Computed values

Q: What does r2SCAN give for SrSbAsO6 (P312)?
A: The median of the energy distribution of optical transitions is 10.64 eV.

Task: estimate the r2SCAN result for Al4As3Sb (R3m).
Answer: formation energy -0.5 eV/atom